First-principles data

1. SrLaAgSe3 [P2_1/m], (001) face, film thickness 9.7 Å: r2SCAN meta-GGA calculated smallest direct gap 1.645 eV
2. CaGeO3 perovskite [Pnma], (001) surface, 5.3 Å film: GGA-PBEsol calculated smallest direct gap 2.530 eV
3. orthorhombic AgInSe2, (010) face, film thickness 17.1 Å: HSEsol calculated smallest direct gap 1.460 eV; vs measured: bulk AgInSe2 (chalcopyrite, I-42d): band gap 1.24 eV (300 K)
4. GeBiSbTe4 [Pm], atomically thin sheet, number of layers: 1: GW (G0W0@r²SCAN) calculated smallest direct gap 0.947 eV; vs measured: bulk GeBiSbTe4 (trigonal, R-3m): band gap 0.2 eV